First-principles data

hexagonal BBaCdFO3 (No. 174), on the lattice of BaZnBO3F / HSE06+BSE / exciton binding energy (lowest direct state) 0.709 eV / excitation energy of the lowest-lying bright excitonic state 4.929 eV / n(589 nm) with excitonic effects 1.847